optB88-vdW predicts that TaW2MoS8 in P3m1 has a density of states within about 0.4 eV of the Fermi level of 0.173 states/eV per atom. PBE predicts that Be4TiV in F-43m has a density of states within about 0.4 eV of the Fermi level of 0.541 states/eV per atom, a spin polarisation near the Fermi level of -40.33 % and a largest spin moment on one atom of 1.383 μB. WC predicts that Ti substituting for Sc in ScZnSi in P-6m2 (25% Ti) has a density of states within about 0.4 eV of the Fermi level of 0.435 states/eV per atom. r2SCAN predicts that a nickel atom occupying an iridium lattice site (site 1 of 2) in Ir2MoZrSi2 in Pmn21 (1 in every 8 substituted) has a density of states within about 0.4 eV of the Fermi level of 0.474 states/eV per atom. LDA gives Al4RhIr in I4/mmm a density of states within about 0.4 eV of the Fermi level of 0.361 states/eV per atom. optB88-vdW gives tetratantalum hafnium pentacarbide in C2/m a density of states within about 0.4 eV of the Fermi level of 0.284 states/eV per atom. PBE gives a neutral Nb vacancy in ZrNbN2 in P-6m2 (36-atom cell) a density of states within about 0.4 eV of the Fermi level of 0.377 states/eV per atom. r2SCAN predicts that neutral oxygen at an interstitial site in ZnPtY2 in P4/mmm (calculated in a cell of 32 atoms) has a density of states within about 0.4 eV of the Fermi level of 0.532 states/eV per atom. LDA predicts that Ni3Pt2Co3 in P-4m2 (biaxially strained by +0.8% in the (001) plane) (remark: doubtful) has a density of states within about 0.4 eV of the Fermi level of 1.335 states/eV per atom. PBE gives a neutral Nb-on-Hf antisite in HfNb2CN2 in P-3m1 (24-atom cell) a density of states within about 0.4 eV of the Fermi level of 0.377 states/eV per atom. PBEsol gives a gallium atom occupying a germanium lattice site (next to 3 Ge and 1 Sn) in SnGe3 in P63mc (4.17% Ga doping) a density of states within about 0.4 eV of the Fermi level of 0.131 states/eV per atom. WC predicts that a neutral lithium-on-silver antisite defect in AgLi3 in Fm-3m (calculated in a cell of 32 atoms) has a density of states within about 0.4 eV of the Fermi level of 0.380 states/eV per atom. LDA predicts that a selenium atom occupying a chlorine lattice site in TaAsCl in P-6m2 (1 in every 8 substituted) has a density of states within about 0.4 eV of the Fermi level of 0.465 states/eV per atom. PBE+D3(BJ) gives a neutral N interstitial in SrCa3Pb12 in Im-3m (32-atom cell) (remark: doubtful) a density of states within about 0.4 eV of the Fermi level of 0.604 states/eV per atom. r2SCAN predicts that a tin atom occupying an indium lattice site in FeMnIn2O6 in P-6m2 (1 in every 6 substituted) (remark: not the ground state; doubtful) has a density of states within about 0.4 eV of the Fermi level of 0.157 states/eV per atom and a spin polarisation near the Fermi level of -27.62 %. PBEsol gives a nitrogen atom occupying a carbon lattice site in Sc2Sr2CAs2 in P-6m2 (1 in every 4 substituted) a density of states within about 0.4 eV of the Fermi level of 0.379 states/eV per atom.